Computed values

Sn₂GeSi₅ (P4̄2m), neutral V_{Si} (next to 1 Ge, 1 Si and 2 Sn), 32-site supercell, all Δμ = 0 relative to the elemental phases by PET-MAD-S 1.6 (machine-learned potential) -> formation energy 2.09 eV
Ge7Si (P3m1), neutral Ge vacancy (site 3 of 7), 32-atom cell, Si-rich by DFT (LDA) (remark: doubtful) -> formation energy 2.48 eV
VTiO₃ (R3̄), neutral Vac_{V}, 40-site supercell, all Δμ = 0 relative to the elemental phases by DFT (PBE) (remark: not the ground state; doubtful) -> formation energy 0.70 eV
W₃NbSe₈ (Pmm2), neutral V_{Se} (site 2 of 4), 24-site supercell, all Δμ = 0 relative to the elemental phases by PET-MAD-S 1.6 (machine-learned potential) (remark: doubtful: it includes the strain energy of another functional's geometry) -> formation energy 2.76 eV
W2SSe3 (P3m1), neutral S-on-W antisite (next to 3 S and 3 Se), 24-atom cell, from the pure elements by MACE-MPA-0 (machine-learned potential) (remark: doubtful: it includes the strain energy of another functional's geometry) -> formation energy 5.22 eV
ZrHfN₂ (P6̄m2), neutral V_{Hf}, 36-site supercell, all Δμ = 0 relative to the elemental phases by DFT (r2SCAN) -> formation energy 3.90 eV
InGaSb2 (P3m1), neutral Sb vacancy (site 1 of 6), 36-atom cell, from the pure elements by DFT (LDA) (remark: doubtful) -> formation energy 2.28 eV
C14 YMg₂ (P6₃/mmc), neutral V_{Mg} (site 1 of 2), Y-rich limit, 36-atom supercell by DFT (r2SCAN) -> formation energy 1.30 eV